{"formula": "atomic H on the Si-terminated Mo3Si(110) surface", "case": "1.5 H atoms/nm², most stable site", "xc": "rev-vdW-DF2", "H height above the topmost atoms of the clean surface [Å]": 1.27, "nearest-neighbor H–Mo distance [Å]": 1.73, "net charge on hydrogen (Bader partitioning) [e]": -0.29}
{"formula": "VOCl₂ + SiH₃Cl abstraction channel of the gas-phase VOCl₃ + SiH₃ reaction", "xc": "ωB97X-D3(BJ)", "ΔS_rxn at 298 K and 1 bar [J/(mol K)]": 18.8, "ΔZPE_rxn [kJ/mol]": 6.6}
{"formula": "subsurface interstitial C under the Mo(110) surface", "case": "1.8 C atoms/nm², most stable site up to 2.15 Å deep", "xc": "rev-vdW-DF2", "largest shift in a host atom's position [Å]": 0.73, "lattice distortion energy of the host [eV]": 1.42}
{"formula": "NHNH adsorbed on Mo/N-terminated β-Mo2N(001)", "xc": "detailed balance with unit sticking on rev-vdW-DF2", "remark": "this method missed its lab check on binding energies", "common logarithm of the desorption rate coefficient k_des in s⁻¹ at 200 °C": -20.1, "common logarithm of the desorption rate coefficient k_des in s⁻¹ at 300 °C": -13.5, "common logarithm of the desorption rate coefficient k_des in s⁻¹ at 400 °C": -8.9}
{"formula": "gas-phase reaction SiHCl₃ + HCOOH → SiCl₃OCHO + H₂", "xc": "r²SCAN-D4//ωB97X-D3(BJ)", "remark": "the same calculation in ωB97M-V missed its lab check on activation energies", "ΔH‡(298 K) relative to separated reactants on the singlet surface [kJ/mol]": 78.3}
{"formula": "Al_Hf at the 180° domain wall on (010) in polar orthorhombic HfO₂ (space group Pca2_1)", "case": "with the tetragonal pattern reversed and the polar layers in register, which is locally Pbca, charge -1, defect at (0, 0, 0) of the non-polar parent's cell, one defect per 53 Å² of wall, wall moving with oxygen staying in its cation tetrahedron", "xc": "LDA on r²SCAN+rVV10 geometries", "remark": "not checked against measurements", "pristine-wall migration barrier for the same area of wall [eV]": 1.975}
{"formula": "CaHfO₃ crystallized in a perovskite lattice", "case": "(001) film, -2% epitaxial strain, P21/m structure", "xc": "r²SCAN+rVV10", "remark": "not checked against measurements", "calculated bandgap energy [eV]": 5.03}
{"formula": "clean (0001) face of Al₂O₃ in the alpha phase", "case": "C atom (in C9H24HfN3; bonded to 2 H, N and C; C-N 1.49 Å, C-C 1.52 Å; one of 2 alike) of the adsorbed product of the step Hf(NEtMe)4 → Hf(NEtMe)3* + NEtMe*, surface coverage 0.73 nm⁻²", "xc": "PBEsol ΔSCF on r²SCAN+rVV10 geometries", "remark": "not checked against measurements; the product may have lower forms", "ΔBE(C 1s) vs. gas-phase TEMAHf (reference C bonded to 2 H, N and C) [eV]": -0.08}